First-principles data

crystal, case, theory, remark, core-level C 1s binding-energy shift (relative to C bonded to 3 C and Mg in gaseous Mg(EtCp)2) [eV]
OH-terminated α-cristobalite SiO₂(101) bearing 4.9 single Si–OH groups per square nanometer, "C atom (bonded to 3 C and Mg; one of 2 alike) of intact adsorbed Mg(EtCp)2, coverage 0.61 per nm²", PBEsol ΔSCF on r2SCAN+rVV10 geometries, not checked against measurements, -0.99